Crystal, Space group, System, Method, Volume change [%]
CdZn₄Se₄Te, "R3m, #160", under 1.5 GPa pressure, r²SCAN, -2.445
Ta₄Nb₄NiPd₃, "I4mm, #107", under 1.5 GPa pressure, r²SCAN, -0.735
Ca₃La₂, "R-3m, #166", under 6 GPa pressure, r²SCAN, -19.45
MgHgTe₂, "P3m1, #156", under 2 GPa pressure, r²SCAN, -4.544
NiSnF₆, "R-3, #148", under 10 GPa pressure, HSE06, -20.01
Li₂HgBr₄, "I-42m, #121", under 0.5 GPa pressure, r²SCAN, -3.548
GaBP₂, "P-4m2, #115", under 2 GPa pressure, r²SCAN, -1.618
Ga₂TeS, "P6₃mc, #186", under 2 GPa pressure, HSE06+D3, -7.372
Mg2ZnO3, P3m1, at 3 GPa, r²SCAN, -2.172
MoBr₆, "P-31m, #162", under 4.5 GPa pressure, r²SCAN+D3(BJ), -14.34
MgZnO2, R3m, at 2 GPa, r²SCAN, -1.386
HfSeTe, "P3m1, #156", under 3 GPa pressure, r²SCAN+rVV10, -7.712
Ba2IrCu, R3m, at 1 GPa, r²SCAN, -4.536
10H-SiC, "P3m1, #156", under 8 GPa pressure, r²SCAN, -3.244
SiCl₃, "R-3, #148", under 4 GPa pressure, HSE06+D3, -25.05
YZn2Ga2, I4/mmm, at 1.5 GPa, r²SCAN, -1.671